DFT results

compound  space group  system  method  remark  result
HfSi2  Cmcm  interstitial N next to a vacancy of Hf  RPBE  not checked against measurements  E_f − E_f,min for N sites, Hf-rich limit bounded by zero native defect formation energy 1.29 eV; E_f − E_f,min for N sites, Si-rich limit bounded by zero native defect formation energy 0.00 eV; defect formation energy relative to the lowest-energy N site, with chemical potentials halfway between their extremes 0.01 eV
IrCp(CO)2 adsorbed on Ir(100)  -  -  RPBE//rev-vdW-DF2  the same calculation in rev-vdW-DF2 missed its lab check on binding energies; an adsorbate's ring lies on the surface, and has nearly left its metal  harmonic Gibbs free energy of adsorption at 10 Pa and 200 °C -1.04 eV; harmonic Gibbs free energy of adsorption at 10 Pa and 300 °C -0.73 eV; harmonic Gibbs free energy of adsorption at 10 Pa and 400 °C -0.42 eV